Computed values

Y4Si3H4Br4F10 (P-1) by r²SCAN -> ρ 3.50 g/cm^3, energy above the convex hull of competing phases 48 meV per atom, cohesive energy 4.83 eV atom⁻¹
ErTeI (Pmmn) by rev-vdW-DF2 -> atomic volume 36.8 Å^3/atom
ZnBiSb (P4_12_12) by r²SCAN -> bulk modulus K 39 GPa
MnGeO4 (Pmn2_1) by r²SCAN -> heat of formation -1.91 eV atom⁻¹